Computed values

When Cl5Cs4Rb (space group Immm) is calculated with r²SCAN+rVV10, the electron mass (along a) is 0.42 m_e, the electron mass (along b) is 0.42 m_e and the electron mass (along c) is 0.43 m_e.